[ωB97M-V//r2SCAN+rVV10] unpassivated GaP(110) surface, etch step *Ga + *PH2 + HBr(g) → *Ga-Br + PH3(g) (HBr turning PH2 into PH3; once the site has reacted with 2 HBr), 1.25 nm^2 surface supercell (remark: not checked against measurements; a better way to the gas may need less): desorption energy of the gaseous product = 1.01 eV
[rev-vdW-DF2] reaction Cu(hfac)(cod)(g) + 3/2 [AlI3]2(g) + 7/2 H2(g) → CuAl2(s) + Al(hfac)I2(g) + cod(g) + 7 HI(g), cod: 1,5-cyclooctadiene, hfac: hexafluoroacetylacetonate (remark: this method missed its lab check, putting depositions too far uphill): electronic reaction energy = 5.50 eV, reaction free energy with each gas at 1 bar (200 °C) = 3.05 eV, reaction free energy with each gas at 1 bar (300 °C) = 2.59 eV, reaction free energy with each gas at 1 bar (400 °C) = 2.15 eV
[binary-encounter-Bethe (BEB) theory on G0W0 levels//ωB97X-D3(BJ)] gaseous Rh(OMe), name: methoxorhodium (remark: not checked against measurements): peak total electron-impact ionization cross section = 13.1 Å², electron energy at the peak of the ionization cross section = 75 eV
[r2SCAN ΔSCF on r2SCAN+rVV10 geometries] surface-fluorinated (-111)-oriented monoclinic HfO2 (fluorine areal density 18.3 nm⁻²), C atom (bonded to 3 H and Al; one of 2 alike) of intact adsorbed AlMe3, adsorbate coverage of 0.76 per nm² (remark: its lab check passed, but had no case like this; the surface is metastable, as it has a lower form; partly dissociated, with a bond stretched by over 18%; at best metastable, as a reacted form is lower; a bond of the surface opens): core-level C 1s binding energy (from the vacuum level of the adsorbate-free surface, calibrated to one measured line) = 289.66 eV
[DD-r2SCAN] diamond cubic silicon (space group Fd-3m), Te–Sn complex (Te_Si–Sn_Si), lowest-energy configuration for each charge state: relaxation volume (charge 0) = 21.6 Å³, slope of the formation energy with tensile biaxial strain in the (001) plane (charge 0) = -169 meV/%, slope of the formation energy with tensile strain under uniaxial stress along [110] (charge 0, minimum over orientations) = -106 meV/%, slope of the formation energy with tensile strain under uniaxial stress along [110] (charge 0, maximum over orientations) = -53 meV/%
[PBE0-D3(BJ)//ωB97X-D3(BJ)] the gas-phase ligand exchange WO2Cl2 + Ga(CH3)3 → WO2(CH3)Cl + Ga(CH3)2Cl (remark: not checked against measurements; DFT didn't confirm the whole path; part of the path wasn't followed, so the barrier may be higher): transition-state enthalpy at 298 K (relative to the separated reactants, singlet path) = -9.3 kJ/mol
[DFT (r2SCAN)] amorphous ternary oxide containing indium and zinc in a mole ratio of 1 to 3, In atom (with a share of the trapped electrons; neighbours O at 2.12, 2.17, 2.19 and 2.29 Å; nearest metal In at 2.88 Å; 2.2 Å from the defect) at an O vacancy holding one H (charge -1; as H on metal; the missing O was bonded to 2 In and 1 Zn; nearest metals Zn at 1.9 Å, In at 2.1 Å, In at 2.2 Å, Zn at 2.6 Å and Zn at 2.9 Å) (remark: not checked against measurements; a learned potential made the glass; it may ionize in a larger cell; metals trap two of the electrons, and in HSE06 such forms are almost never as stable as charge +1; without the cell's charged background, about 0.2 eV higher per unit of positive charge; with the core hole its sign may differ): initial-state In 1s binding-energy shift (relative to its element's mean in the defect-free film) = -0.03 eV, initial-state In 1s binding-energy shift (relative to the same atom without the defect) = 0.28 eV
[DFT (LDA)] polar orthorhombic (Pca21) Hf0.5Zr0.5O2, +1% biaxial strain relative to the polar phase's (101) plane, lowest-energy orientation for this phase, one Hf16Zr16O64 SQS cell (remark: not checked against measurements): shortest edge of the pseudocubic cell = 5.008 Å, middle edge of the pseudocubic cell = 5.047 Å, longest edge of the pseudocubic cell = 5.215 Å
[DFT (r2SCAN)] an extra N atom in amorphous Ta50N32O18, mean over cells, most stable site half filled in equilibrium with ideal N2 gas (remark: not checked against measurements; a site's energy may be too low, if the glass itself settled; a most stable site has a host atom moved to another place, and a lower one may have been missed; a cell of the glass isn't fully settled; a learned potential made the glass): log10 of the gas pressure in bar (25 °C) = -72.0, log10 of the gas pressure in bar (100 °C) = -55.7, log10 of the gas pressure in bar (400 °C) = -26.9
[hybrid DFT (HSE06)] Si-on-C substitution near the interface of a nitrided SiO2 layer on 4H-SiC(11-20), site coordinated to 4 Si in the 4H-SiC layer, at a distance of 3.8 Å from interface 2 (remark: one site in one model): net spin moment (charge state +2) = 0.00 μB, length of the Si atom's shortest bond, to N (charge state +2) = 2.117 Å, intrinsic atomic orbital (IAO) charge of the Si atom (charge state +2) = 0.04 e
[DFT (r2SCAN)] near-interface N_O in an a-HfO2/a-In3GaZn2O8 stack, 6.4 Å deep in the a-In3GaZn2O8 layer measured from interface 1, bonded to 1 Ga, 2 In and 1 Zn (remark: one site in one model; includes a wider rearrangement of the stack; not converged with the cell's size; its depth differs with its charge; the same calculation in HSE06 missed its lab check): effective correlation energy U (charge +4) = 0.21 eV, effective correlation energy U (charge +3) = -0.14 eV
[RPBE] W diffusion along the Σ19 (116)[1-10] symmetric tilt grain boundary in bcc Mo (remark: the same calculation in r2SCAN missed its lab check): segregation energy from its most stable site in bulk Mo (negative if bound) = 0.00 eV